{"compound": "clean Si(001)-(2×1) surface with Sb as the topmost atomic layer", "system": "neutral Ga atom on Si's site, 2.36 nm² cell", "method": "r2SCAN+rVV10", "remark": "this method missed its lab check; includes a rearrangement of the surface", "energy of the atom in the third layer under a dimer row relative to the ninth layer [eV]": 0.08}